First-principles data

Task: estimate the r2SCAN+U result for Am₂Ti₃O₈ (space group C2/m, monoclinic).
Answer: ρλ along the worst axis 768 ×10⁻¹⁶ Ω m² and transport spin polarisation 100 %

Q: What does DFT-r2SCAN give for TiNi₄Rh (space group P6/mmm, hexagonal)?
A: The ρλ along the worst axis is 16.9 ×10⁻¹⁶ Ω m² and the transport spin polarisation is -17 %.

Task: estimate the DFT-r2SCAN result for Zr₆WIr₅ (space group Immm, orthorhombic).
Answer: ρλ along the worst axis 12.6 ×10⁻¹⁶ Ω m²

Task: estimate the DFT-r2SCAN result for La₂Pd₂In (space group P4/mbm, tetragonal).
Answer: ρλ along the worst axis 19.4 ×10⁻¹⁶ Ω m²

Q: What does DFT-r2SCAN give for Sr₃Ca₂Mg₄ (space group P3̄m1, trigonal)?
A: The ρλ along the worst axis is 22.4 ×10⁻¹⁶ Ω m² and the transport spin polarisation is 8 %.

Task: estimate the DFT-r2SCAN result for LaZnAsN (space group P6₃mc, hexagonal).
Answer: ρλ along the worst axis 22.6 ×10⁻¹⁶ Ω m² and transport spin polarisation -14 %

Q: What does DFT-r2SCAN give for Ca₈Cu₃In₄N₅ (space group Immm, orthorhombic)?
A: The ρλ along the worst axis is 227 ×10⁻¹⁶ Ω m².

Task: estimate the DFT-r2SCAN result for Ca3Ir8B6 (space group Fmmm).
Answer: ρλ along the worst axis 32.7 ×10⁻¹⁶ Ω m²

Q: What does r2SCAN+rVV10 give for La5BiSe4 (space group Immm)?
A: The ρλ along the worst axis is 26.1 ×10⁻¹⁶ Ω m².

Task: estimate the DFT-r2SCAN result for Ta4VMo3 (space group Pmmm).
Answer: ρλ along the worst axis 14.5 ×10⁻¹⁶ Ω m²

Task: estimate the DFT-r2SCAN result for ScSn₂ (space group I4₁/amd, tetragonal).
Answer: ρλ along the worst axis 36.6 ×10⁻¹⁶ Ω m²

Q: What does DFT-r2SCAN give for NbMoGe (space group Pnma, orthorhombic)?
A: The ρλ along the worst axis is 19.0 ×10⁻¹⁶ Ω m².

Task: estimate the DFT-r2SCAN result for Ce₂PaO₆ (space group Immm, orthorhombic).
Answer: ρλ along the worst axis 594 ×10⁻¹⁶ Ω m² and transport spin polarisation 100 %

Task: estimate the DFT-r2SCAN result for Ca₂MgRuO₆ (space group P2₁/c, monoclinic).
Answer: ρλ along the worst axis 70.5 ×10⁻¹⁶ Ω m² and transport spin polarisation 100 %

Q: What does DFT-r2SCAN give for ZrNb₂Si₂ (space group P4/mbm, tetragonal)?
A: The ρλ along the worst axis is 35.8 ×10⁻¹⁶ Ω m².

Task: estimate the DFT-r2SCAN result for SrCoGa₃ (space group P6₃/mmc, hexagonal).
Answer: ρλ along the worst axis 103 ×10⁻¹⁶ Ω m² and transport spin polarisation -9 %